Calculated properties

compound; space group; functional; ΔH_f [eV/atom]
GaAlSeS2; P-3m1; r²SCAN+rVV10; -0.95
MgZnO2; Imma; HSE06 hybrid DFT; -2.11
CdZnS2; P2/m; r²SCAN+rVV10; -0.82
LiAsTeO6; P42nm; r²SCAN+rVV10; -1.42